DFT results

Task: estimate the LAK result for the (1 0 0) surface of GaAl$_2$PAs$_2$ in Imm2, #44 (8.0 Å film).
Answer: calculated band gap 1.77 eV

Task: estimate the rSCAN result for the (1 1 0) surface of Li$_3$Au in Fm-3m, #225 (13.2 Å film).
Answer: calculated band gap 0.00 eV

Task: estimate the HSE03 result for a (10-10)-oriented slab of InGaAlAs$_3$ (about 7 Å thick (on the ordered crystal's own axes), with P for the outermost As).
Answer: calculated band gap 1.76 eV

Task: estimate the HSE06 result for a two-dimensional crystal of Sb$_4$Se$_3$Te$_3$ in C2/m, #12 (1 layer).
Answer: calculated band gap 0.96 eV
When bulk Sb2Se1.5Te1.5 (alloy) is measured, the optical gap is 0.09 eV (optical properties).

Task: estimate the PBE result for YAlN2 in P4/mmm.
Answer: calculated band gap 0.30 eV

Task: estimate the PW91 result for inverse perovskite Sm$_3$InN.
Answer: calculated band gap 0.00 eV

Q: What does LDA give for the (1 0 0) surface of MgInAl$_2$Si$_2$ in Pmn2$_1$, #31 (6.0 Å film)?
A: The calculated band gap is 0.00 eV.

Task: estimate the r2SCAN result for TiO$_2$ in Pnma, #62.
Answer: calculated band gap 3.51 eV
Experimentally, TiO2 (anatase, I41/amd) has a band gap of 3.3 eV.